First-principles data

Calculations on rhombohedral Y$_2$GeI$_2$ (space group R-3m, rhombohedral) with optB86b-vdW yield an average volume per atom of 32.0 A^3/atom.
Calculations on tetragonal neodymium nickel antimonide (NdNiSb) (space group P4/nmm, tetragonal) with r2SCAN meta-GGA yield an average volume per atom of 22.5 A^3/atom.
Calculations on trigonal intermetallic Lu$_2$CuAgPb$_2$ (space group P3m1, trigonal) with r2SCAN meta-GGA yield an average volume per atom of 22.7 A^3/atom.
Calculations on the (0001) surface of TlAsO3 (space group R-3) with DD-RSH-CAM, with the vacuum from r²SCAN+rVV10 yield a depth of the DD-RSH-CAM conduction band minimum below the vacuum level of 1.56 eV and an ionisation potential of the most stable crystal face calculated with DD-RSH-CAM of 5.63 eV.
Calculations on anti-CdCl2-type Cs$_2$O with an optimally tuned hybrid (PBE-based) yield an optimally tuned short-range exact-exchange fraction of 14.7 % and a quadratic spread of the Wannier function used to tune the functional of 2.45 Å².
Calculations on ZnIn2Se4 (space group I-4) with r²SCAN+rVV10 yield a calculated E$_{gap}$ of 1.47 eV. In the lab, it shows a band gap of 1.82 eV (defect chalcopyrite, photoelectric).
With r2SCAN meta-GGA, we obtain for a trigonal intermetallic Ba$_3$Ir$_2$Ga(11-20) slab (space group P-31m, trigonal) a specific surface energy of 0.48 J m⁻².
Calculations on trigonal magnesium cadmium fluoride (Mg$_2$CdF$_6$) (space group P-31m, trigonal) with r2SCAN meta-GGA yield a formation enthalpy of -3.36 eV atom⁻¹.
Calculations on CuGaI4 (space group I-4) with HSE06+D3 yield a calculated E$_{gap}$ of 2.74 eV.
Calculations on hexagonal intermetallic Pr$_3$Lu$_2$Pt$_3$ (space group P6$_3$/mcm, hexagonal) with r2SCAN meta-GGA (remark: 4f moments left out) yield a magnetization M of 0.00 Bohr magnetons per atom.
With r2SCAN meta-GGA, we obtain for NpRh2Si2 (space group I4/mmm) a magnetization M of 0.00 Bohr magnetons per atom.
Calculations on the (010) surface of BaHg2CdS4 (space group I222) with band alignment in G0W0 (on r²SCAN's bands) yield an ionization energy (G0W0) of 7.61 eV and a one-shot GW electron affinity at the most stable facet of 4.97 eV.
Calculations on CsNbO3 (space group R-3) with r²SCAN+rVV10 yield a calculated E$_{gap}$ of 3.77 eV.
With r2SCAN meta-GGA, we obtain for hexagonal Al$_3$Y$_2$C$_3$N (space group P-6m2, hexagonal) a calculated direct gap E$_g$^dir of 1.40 eV.
Calculations on β-MnO$_2$ (space group P4$_2$/mnm, tetragonal) with r²SCAN+U yield a η$_{OER}$ of 1.14 V, a reaction free energy of the OH* → O* step of 2.37 eV and a ΔG_OH* of 1.49 eV.
Calculations on monoclinic Y$_2$LaO$_3$Br$_3$ (space group C2/m, monoclinic) with r2SCAN meta-GGA yield a formation enthalpy of -3.20 eV atom⁻¹.
With band alignment in G0W0 (on r²SCAN's bands), we obtain for an orthorhombic UO$_2$Br$_2$(100) slab (space group Cmce, orthorhombic) an ionization energy (G0W0) of 9.22 eV and a one-shot GW electron affinity at the most stable facet of 4.52 eV.
With VASP (PBEsol with hybrid band edges), we obtain for CuI (Li doping 10^20.7/cm³, Ag doping 10^19.5/cm³, growth temp. 300°C, anion share 0.2) a log10 p (cm^-3) of 18.08, an acceptor binding energy of 0.150 eV and a log10(compensating charge concentration [cm^-3]) of 18.27.
With r2SCAN meta-GGA, we obtain for rhombohedral rubidium lithium yttrium oxide (RbLiY$_2$O$_4$) (space group R-3m, rhombohedral) a magnetization M of 0.00 Bohr magnetons per atom.
Calculations on Pd9B (space group P-1) with r2SCAN meta-GGA (remark: the magnetic order is undecided) yield a magnetization M of 0.09 Bohr magnetons per atom.
Calculations on monoclinic NaHS (space group P2$_1$/m, monoclinic) with r²SCAN+rVV10 yield a formation enthalpy of -0.82 eV atom⁻¹. Experimentally, NaHS (R-3m) has a formation enthalpy of -56.5 kcal/mol, or -0.817 eV/atom (298 K).
Calculations on GaIn$_3$Sb$_4$ (strain: −1.2%) with VASP (mBJ) yield a spontaneous radiative recombination coefficient B of 0.299 10⁻¹⁰ cm³/s, a log10 of the direct eeh Auger coefficient of -26.03 cm⁶/s and a height of the lowest X or L valley of 0.265 eV.
With r²SCAN+rVV10, we obtain for orthorhombic intermetallic ZrAgAu (space group Cmcm, orthorhombic) a theoretical density of 11.79 g/cm^3, an energy relative to competing phases of 29 meV atom⁻¹, a cohesive energy per atom of 4.66 eV atom⁻¹ and a Fermi-level density of states of 0.32 per eV per atom.
With BEEF-vdW, we obtain for orthorhombic sodium copper oxide (NaCuO$_2$) (space group Cmcm, orthorhombic) a formation enthalpy of -1.01 eV atom⁻¹.